{"formula": "H diffusion along the Σ7 (0001) twist grain boundary in hcp Ru", "xc": "PBEsol", "remark": "the same calculation in r2SCAN missed its lab check", "ΔE_seg (reference: most stable solute site in bulk Ru, negative = segregation favored) [eV]": -0.23}
{"formula": "hexagonal Ta2AlC", "sg": "P6_3/mmc", "case": "vacancy-mediated Si diffusion, substitutional on the Al site, paired with V_Al", "xc": "optB86b-vdW on r²SCAN geometries", "remark": "the same calculation in r2SCAN missed its lab check", "activation energy of diffusion at a fixed vacancy concentration [eV]": 0.52}
{"formula": "a single Fe adatom on Re(0001)", "xc": "r²SCAN+rVV10", "distance to the closest Re atom at the energetically most favorable site [Å]": 2.48, "elevation above the unadsorbed surface's outermost atom at the energetically lowest site [Å]": 1.91, "QTAIM (Bader) charge at the minimum-energy site [e]": 0.25, "Hirshfeld spin moment (absolute value) of the adsorbed atom at its global-minimum adsorption site [Bohr magnetons]": 3.15, "energy in the hcp hollow less that in the fcc hollow [eV]": -0.063}
{"formula": "aqueous cleavage of the Ge-Ge bond of GeH2-Ge on an edge of a ten-atom cage cut from germanium and capped with H, as on a (100) face (a cluster model of germanium) by water", "case": "neat H₂O, direct path not via an adduct, 3 added explicit H₂O", "xc": "ωB97M-V/SMD//B3LYP-D4", "remark": "this method missed its lab check", "ΔE_elec of the reactant complex vs. separated reactants [kJ/mol]": -27.7, "electronic energy of the first intermediate relative to the separated reactants (with the bond broken and a new group on the center) [kJ/mol]": 107.8, "TS2 electronic energy (H transfer, vs. free reactants) [kJ/mol]": 111.6, "E_el(INT2, bond cleaved, new group on the center) − E_el(separated reactants) [kJ/mol]": 107.4, "electronic energy of the third transition state (hydrogen transfer) with respect to the separated reactants [kJ/mol]": 117.4, "relative electronic energy of the product complex (separated reactants set to zero) [kJ/mol]": 6.8}
{"formula": "amorphous ternary oxide containing indium and zinc in a mole ratio of 1 to 2", "case": "O atom (bonded to 1 In and 2 Zn; 2.98 Å from the defect) at interstitial H (charge -1; as H on metal; nearest metals Zn at 1.8 Å, In at 1.9 Å, In at 2.3 Å, Zn at 2.8 Å and Zn at 3.2 Å)", "xc": "r2SCAN", "remark": "such values missed their lab check; a learned potential made the glass; usually not the lowest form at this charge; includes a lasting rearrangement of the glass", "C_Q(¹⁷O) [MHz]": 4.12, "asymmetry parameter of the nuclear quadrupole interaction": 0.34}
{"formula": "OH-terminated amorphous HfO2 (6.7 OH nm⁻²)", "case": "band of the O-H stretch of hydrogen-bonded OH bonded to two Hf (one mode per cell) at the reacting site before the step O-H* + HfCl4 → O-HfCl3* + HCl, simulation cell of 1.2 nm²", "xc": "PBEsol", "remark": "one small patch, and a learned potential made the glass", "average length of the stretching bonds [Å]": 0.994}
{"formula": "amorphous In-Ga-Zn oxide (In:Ga:Zn = 3:2:1)", "case": "O atom (of a hydroxyl; neighbours Zn at 2.14 Å (which has 5 O), In at 2.18 Å (5 O), In at 2.36 Å (6 O), In at 2.50 Å (6 O); H at 0.978 Å; 0.98 Å from the defect) at interstitial H (charge +1; as a hydroxyl; nearest metals In at 2.3 Å, In at 2.5 Å, In at 2.6 Å, Zn at 2.7 Å and In at 2.8 Å), 1 eV broadening, energy scale calibrated to ZnO's measured peak", "xc": "r²SCAN with a full core hole", "remark": "not checked against measurements; a learned potential made the glass", "oxygen K-edge photoabsorption cross section at peak 1 of 3 [Mb]": 1.35, "O K-edge absorption cross section at the 2nd of 3 peaks [Mb]": 0.91, "O K-edge XANES peak cross-section (peak 3 of 3) [Mb]": 0.36}
{"formula": "amorphous ternary oxide containing gallium and zinc in a mole ratio of 1 to 5", "case": "O atom (of a hydroxyl; neighbours Ga at 1.90 Å (which has 4 O), Zn at 2.08 Å (4 O), Zn at 2.26 Å (5 O); H at 1.012 Å; 1.01 Å from the defect) at interstitial H (charge +1; as a hydroxyl; nearest metals Ga at 2.4 Å, Zn at 2.4 Å, Zn at 2.5 Å, Ga at 2.6 Å and Zn at 2.7 Å)", "xc": "LAK ΔSCF on r²SCAN geometries", "remark": "a learned potential made the glass; without the cell's charged background, about 0.2 eV higher per unit of positive charge", "E_B(O 1s) − ⟨E_B(O 1s, defect-free film)⟩ [eV]": 1.65}